Computed values

Task: estimate the r²SCAN result for Al2Cu3PdZr2 (P3m1).
Answer: CIE 1976 lightness 75, color coordinate a* -2, colour coordinate b* 1 and metric chroma C*ab 2

Task: estimate the r²SCAN result for AuPt3 (R-3m).
Answer: CIE 1976 lightness 88, color coordinate a* 1, colour coordinate b* 3 and metric chroma C*ab 4

Task: estimate the r²SCAN result for GaIrMnCr (F-43m).
Answer: CIE 1976 lightness 76, color coordinate a* 1, colour coordinate b* 9 and metric chroma C*ab 9

Task: estimate the r²SCAN result for Fe3MnTi2 (P63/mmc).
Answer: CIE 1976 lightness 82, color coordinate a* 1, colour coordinate b* 5 and metric chroma C*ab 6

Q: What does r²SCAN give for MgIr4Zn8 (I4/mmm)?
A: The CIE 1976 lightness is 73, the color coordinate a* is 5, the colour coordinate b* is 10 and the metric chroma C*ab is 11.

Task: estimate the r²SCAN result for FeSi-type manganese monosilicide.
Answer: CIE 1976 lightness 75, color coordinate a* -3, colour coordinate b* 2 and metric chroma C*ab 3

Task: estimate the r²SCAN result for ZrMgSc (P4/nmm).
Answer: CIE 1976 lightness 82, color coordinate a* -1, colour coordinate b* 7 and metric chroma C*ab 7

Task: estimate the r²SCAN result for Ba2MgPt4Sb3 (P-4m2).
Answer: CIE 1976 lightness 76, color coordinate a* -2, colour coordinate b* 12 and metric chroma C*ab 12

Task: estimate the r²SCAN result for AgPt6Nb (P4/mmm).
Answer: CIE 1976 lightness 86, color coordinate a* 0.00, colour coordinate b* 0.00 and metric chroma C*ab 1

Q: What does r2SCAN+rVV10 give for Sr3Rh (Cmcm)?
A: The CIE 1976 lightness is 76, the color coordinate a* is 3, the colour coordinate b* is 0.00 and the metric chroma C*ab is 3.

Task: estimate the r²SCAN result for LaZrTi (P4/nmm).
Answer: CIE 1976 lightness 84, color coordinate a* 2, colour coordinate b* -1 and metric chroma C*ab 2

Task: estimate the r²SCAN result for Al4PtNiCo2 (R-3m).
Answer: CIE 1976 lightness 69, color coordinate a* -3, colour coordinate b* -2 and metric chroma C*ab 3

Task: estimate the r²SCAN result for Zn3PdCa2Ge4 (P-4m2).
Answer: CIE 1976 lightness 76, color coordinate a* 5, colour coordinate b* -1 and metric chroma C*ab 5

Q: What does r²SCAN give for Fe3MnMo2 (P63/mmc)?
A: The CIE 1976 lightness is 83, the color coordinate a* is 0.00, the colour coordinate b* is 1 and the metric chroma C*ab is 1.

Task: estimate the r²SCAN result for LaCu2Ga5 (Immm).
Answer: CIE 1976 lightness 86, color coordinate a* -1, colour coordinate b* 2 and metric chroma C*ab 2

Q: What does r2SCAN+rVV10 give for rock-salt europium telluride?
A: The CIE 1976 lightness is 53, the color coordinate a* is 2, the colour coordinate b* is -8 and the metric chroma C*ab is 9.

Q: What does r²SCAN give for Rh5BaSb3 (Cmcm)?
A: The CIE 1976 lightness is 78, the color coordinate a* is 3, the colour coordinate b* is 2 and the metric chroma C*ab is 4.

Q: What does r²SCAN give for Sr2Ag4GaAl3 (P-4m2)?
A: The CIE 1976 lightness is 89, the color coordinate a* is -2, the colour coordinate b* is 6 and the metric chroma C*ab is 7.

Task: estimate the r2SCAN+rVV10 result for Ga2Th2Te (R-3m).
Answer: CIE 1976 lightness 73, color coordinate a* 1, colour coordinate b* 3 and metric chroma C*ab 4

Q: What does r²SCAN give for Ga2Mn5V (I4/mmm)?
A: The CIE 1976 lightness is 78, the color coordinate a* is 1, the colour coordinate b* is 7 and the metric chroma C*ab is 7.

Q: What does r2SCAN+rVV10 give for TeSe (I4/mmm)?
A: The CIE 1976 lightness is 96, the color coordinate a* is 0.00, the colour coordinate b* is 0.00 and the metric chroma C*ab is 0.00.

Q: What does r²SCAN give for Ni5Mn (P-62m)?
A: The CIE 1976 lightness is 83, the color coordinate a* is 3, the colour coordinate b* is 6 and the metric chroma C*ab is 7.

Task: estimate the r²SCAN result for Rh3PtGa4 (I4/mmm).
Answer: CIE 1976 lightness 73, color coordinate a* -2, colour coordinate b* 0.00 and metric chroma C*ab 2

Q: What does r²SCAN give for Al2NbZr (P4/mmm)?
A: The CIE 1976 lightness is 74, the color coordinate a* is 4, the colour coordinate b* is -1 and the metric chroma C*ab is 4.

Task: estimate the r²SCAN result for RuCrVNb (P4mm).
Answer: CIE 1976 lightness 82, color coordinate a* 0.00, colour coordinate b* 2 and metric chroma C*ab 2

Q: What does r²SCAN give for ZnSc4C2Sb (P-6m2)?
A: The CIE 1976 lightness is 75, the color coordinate a* is -1, the colour coordinate b* is 2 and the metric chroma C*ab is 2.

Q: What does r²SCAN give for Sn6Mg6La (Immm)?
A: The CIE 1976 lightness is 84, the color coordinate a* is 0.00, the colour coordinate b* is 0.00 and the metric chroma C*ab is 0.00.

Task: estimate the r²SCAN result for IrAgGa4 (Cmmm).
Answer: CIE 1976 lightness 77, color coordinate a* 4, colour coordinate b* 3 and metric chroma C*ab 5

Task: estimate the r²SCAN result for Ga3Co2La3 (C2/m).
Answer: CIE 1976 lightness 78, color coordinate a* 2, colour coordinate b* -2 and metric chroma C*ab 3

Q: What does r²SCAN give for Cu4Pd2Sr3 (C2/m)?
A: The CIE 1976 lightness is 74, the color coordinate a* is 0.00, the colour coordinate b* is 0.00 and the metric chroma C*ab is 0.00.

Q: What does r²SCAN give for AgPt4Ba2Ge3 (P-4m2)?
A: The CIE 1976 lightness is 77, the color coordinate a* is -5, the colour coordinate b* is 9 and the metric chroma C*ab is 11.

Q: What does r2SCAN+rVV10 give for Y2LaSrSe4 (P2/m)?
A: The CIE 1976 lightness is 60, the color coordinate a* is 13, the colour coordinate b* is 50 and the metric chroma C*ab is 52.